DFT results

At the WC level, CdZnO2 [P4/mmm, No. 123] (remark: doubtful) shows a density of states within about 0.2 eV of the Fermi energy of 0.046 states/eV per atom. At the LDA (VWN) level, NbWS4 [P-6m2, No. 187] shows a density of states within about 0.2 eV of the Fermi energy of 0.448 states/eV per atom. At the DFT-LDA level, TiVMnFe [P4mm, No. 99] (at 5 GPa) (remark: doubtful: the average over energy may be far from the value at the Fermi level itself, and can even change the other way) shows a density of states within about 0.2 eV of the Fermi energy of 0.304 states/eV per atom. According to vdW-DF-cx, TaMoS4 [P-6m2] (-2.4% biaxial strain in the (0001) plane) has a density of states within about 0.2 eV of the Fermi energy of 0.391 states/eV per atom. At the rev-vdW-DF2 level, AuO2F6 [P-1] (-3% uniaxial strain along [100]) (remark: doubtful: the average over energy may be far from the value at the Fermi level itself, and can even change the other way) shows a density of states within about 0.2 eV of the Fermi energy of 0.954 states/eV per atom. According to RPBE, IrPtNi2Si4 [Pm, No. 6] (+2.4% biaxial strain in the (100) plane, other dimensions held) has a density of states within about 0.2 eV of the Fermi energy of 0.330 states/eV per atom. According to DFT (PBEsol), Eu2HgCd [Fm-3m, No. 225] (on the lattice of Eu2HgIn) (remark: doubtful) has a density of states within about 0.2 eV of the Fermi energy of 1.105 states/eV per atom and a spin polarisation in the vicinity of the Fermi level of 49.96 %. At the DFT (PBEsol) level, Ni4MgSn [P-6m2, No. 187] (at 10 GPa) shows a density of states within about 0.2 eV of the Fermi energy of 0.604 states/eV per atom. According to r2SCAN meta-GGA, MgAgAs-type ErNiSb (-0.75% biaxial strain in the (001) plane) (remark: doubtful) has a density of states within about 0.2 eV of the Fermi energy of 0.325 states/eV per atom and a spin polarisation in the vicinity of the Fermi level of -80.35 %. According to DFT (PBE), LuCuSn [P6_3mc, No. 186] has a density of states within about 0.2 eV of the Fermi energy of 0.152 states/eV per atom. At the r2SCAN meta-GGA level, NbWCN [Pmma, No. 51] shows a density of states within about 0.2 eV of the Fermi energy of 0.200 states/eV per atom. According to DFT-LDA, CoPd3 [P4/mmm] (at 16 GPa) has a density of states within about 0.2 eV of the Fermi energy of 0.975 states/eV per atom, a Fermi velocity averaged over the Fermi surface of 3.757 10⁵ m/s, a spin polarisation in the vicinity of the Fermi level of -38.56 % and a maximum site-projected spin moment of 1.909 μ_B. Measurements on CoPd3 (phase not stated) at ambient pressure find an ordered moment of 2 μB (for Co, neutron diffraction). At the DFT (PBEsol) level, WSiC2 [P3m1, No. 156] shows a density of states within about 0.2 eV of the Fermi energy of 0.346 states/eV per atom. According to DFT (PBE), Mn3Sb [Pm-3m, No. 221] (remark: doubtful) has a density of states within about 0.2 eV of the Fermi energy of 0.377 states/eV per atom, a Fermi velocity averaged over the Fermi surface of 2.375 10⁵ m/s and a spin polarisation in the vicinity of the Fermi level of -15.60 %. At the SCAN level, HfTiGe2Si2 [F222] shows a density of states within about 0.2 eV of the Fermi energy of 0.331 states/eV per atom. According to DFT (PBEsol), HfTi2NbN4 [P4mm, No. 99] has a density of states within about 0.2 eV of the Fermi energy of 0.396 states/eV per atom.